RbNaTe (P4/nmm, #129)
functional: derived from AMSET without the carriers' screening of phonons (r²SCAN's bands fitted to HSE06's, with spin-orbit coupling), and from the phonons' Boltzmann equation (r²SCAN+rVV10)
maximum p-type thermoelectric figure of merit at 600 K (κ_L scaled from 300 K): 0.083

Nb4H3Se2S6 (P6_3/mmc, #194), start: r²SCAN
functional: G0W0@r²SCAN
quasiparticle residue Z_F at the Fermi surface in G₀W₀ starting from r2SCAN: 0.694
band narrowing at E_F from r2SCAN to G0W0: -17 %
r2SCAN+G0W0 occupied QP bandwidth: 5.81 eV

Sc5GeS5 (C2/m), (101) surface
functional: r²SCAN+rVV10
work function: 3.8 eV

In2GeS (I-42d, #122)
functional: HSE06 with spin-orbit coupling where it matters, at 300 K
HSE06 density-of-states hole mass m_dh: 1.90 m0

FeAl2O4 (Fd-3m, #227)
functional: r²SCAN
theoretical E_g (direct): 0.82 eV

GaAlSb2 (P-4m2, #115)
functional: strained cells' stresses (r²SCAN+rVV10)
longitudinal modulus M passed to AMSET: 101 GPa

Hf2(PO4)2(SO4) (Pc, #7)
functional: HSE
theoretical E_g (direct): 7.04 eV

Sb3AsS6 (Pmc2_1, #26)
functional: G0W0 with spin-orbit coupling
theoretical band-gap energy: 1.5 eV

Sc2GeTe (R-3m, #166)
functional: G0W0@HSE06 with spin-orbit coupling
signed inversion gap at the G0W0 level (negative when bands are inverted): 0.53 eV
energy margin of the topological classification (G0W0): 0.53 eV

Cd4ZnO5 (Cmc2_1, #36), temperature: 300
functional: Boltzmann equation in the hybrid HSE06
HSE06-BTE ⟨κ_l⟩ at 300 K: 8.16 W/m-K
κ_L along the lowest-κ direction at 300 K (HSE06, BTE): 5.52 W/m-K
lattice thermal conductivity anisotropy ratio κ_max/κ_min at 300 K (BTE, HSE06): 2.03
average phonon broadening relative to mode frequency at 300 K from the BTE with the HSE06 hybrid functional: 1.16 %

(102) BaSrZr2O6 surface (P4/mmm, #123)
functional: r²SCAN
γ_surf: 1.3 J/m^2

A15 Nb3Sn (Pm-3n, #223)
functional: r²SCAN
r.m.s. velocity on the Fermi surface: 2.59 10⁵ m/s
plasma frequency for light polarized along a: 3.55 eV
b-axis plasma energy ħω_p: 3.55 eV
plasma energy along the c direction: 3.55 eV